Calculated properties

Calculations on a surface W atom (bonded to 10 W, and to Ti of the adsorbate; level with the adsorbate-free surface's top heavy atom; one of 2 alike) beside the adsorbed product of the step TiCl3* → TiCl2* + Cl* (earlier: TiCl4 dissociates at its bond to Cl) on bare W(110) (coverage 0.88 per nm²) with r2SCAN+rVV10 (remark: the product may have lower forms) yield a shortest W-W bond distance of 2.67 Å, a max. W-W bond distance of 3.20 Å and a distance from surface W to the bonded Ti atom of the adsorbate of 2.63 Å.